{"compound": "(V_S + 2H) defect near the interface of amorphous SiO2 with a MoS2 monolayer", "system": "distance to interface 1 = 1.5 Å, in 1L-MoS2", "method": "r²SCAN+rVV10", "remark": "one site in one model; a broken-symmetry spin state; not checked against measurements", "binding energy (positive if bound) relative to 2 free H atoms (charge -1 before and after) [eV]": 4.96, "binding energy (positive if bound) relative to 2 free H atoms (Fermi level at the CBM of monolayer MoS2) [eV]": 4.96}
{"compound": "complex of one oxygen vacancy and 2 hydrogen atoms near the a-HfO2/a-InGaZnO4 interface", "system": "6.3 angstroms inside the InGaZnO4 (amorphous) from interface 1", "method": "HSE06", "remark": "one site in one model; a nearby site is lower; a lower state of another sort isn't counted; a lower structure may be missing; the passivant doesn't stay bonded at the defect; includes a wider rearrangement of the stack; its depth differs with its charge; not checked against measurements", "binding energy (positive if bound) relative to 2 free H atoms (charge +2 before and after) [eV]": 5.71}
{"compound": "V_O carrying 2 extra H atoms near the interface of HfO2/SiO2 on a Si0.75Ge0.25(001) substrate strained to Si", "system": "in amorphous SiO2, 2.8 Å from interface 1, where SiO2 meets the top (001) surface of Si0.75Ge0.25", "method": "r²SCAN", "remark": "one site in one model; not checked against measurements", "binding energy (positive if bound) relative to 2 free H atoms (charge 0 before and after) [eV]": 7.01, "binding energy (positive if bound) relative to 2 free H atoms (Fermi level at the VBM of Si0.75Ge0.25) [eV]": 7.01, "binding energy (positive if bound) relative to 2 free H atoms (Fermi level at mid-gap of Si0.75Ge0.25) [eV]": 7.01, "binding energy (positive if bound) relative to 2 free H atoms (Fermi level at the CBM of Si0.75Ge0.25) [eV]": 7.01}
{"compound": "2 H at a regular Si–Si bond near the interface of SiO2 on Si0.5Ge0.5(001) held at the Si lattice constant by strain", "system": "1.6 Å from interface 1 on the Si0.5Ge0.5 side", "method": "r²SCAN", "remark": "one site in one model; the passivant doesn't stay bonded at the defect; the defect moves or rebonds away from this site; its rebonding leaves an atom further out short of a bond; its depth differs with its charge; not checked against measurements", "binding energy (positive if bound) relative to 2 free H atoms (charge +1 before and after) [eV]": 3.96}
{"compound": "Ga vacancy with added 2 H near the interface of SiO2 on the polar faces of GaN", "system": "distance from interface 1 3.3 Å, within GaN, (0001) Ga-face in contact with SiO2", "method": "HISS", "remark": "one site in one model; a broken-symmetry spin state; not checked against measurements", "binding energy (positive if bound) relative to 2 free H atoms (charge +1 before and after) [eV]": 9.46}
{"compound": "O vacancy decorated with 2 H atoms in the interfacial region of Si4O5N2 on Si(001)", "system": "0.6 angstroms inside the silicon from interface 2", "method": "HSE06", "remark": "one site in one model; a nearby site is lower; a lower state of another sort isn't counted; not checked against measurements", "binding energy (positive if bound) relative to 2 free H atoms (charge 0 before and after) [eV]": 4.41, "binding energy (positive if bound) relative to 2 free H atoms (Fermi level at the VBM of Si) [eV]": 4.41, "binding energy (positive if bound) relative to 2 free H atoms (Fermi level at mid-gap of Si) [eV]": 4.41, "binding energy (positive if bound) relative to 2 free H atoms (Fermi level at the CBM of Si) [eV]": 4.41}
{"compound": "regular Sn-Al bond with added 2 H near the interface of amorphous Al2O3 on SnO(001)", "system": "0.7 Å from interface 1 on the SnO side", "method": "HISS", "remark": "one site in one model; not checked against measurements", "binding energy (positive if bound) relative to 2 free H atoms (charge 0 before and after) [eV]": 3.21}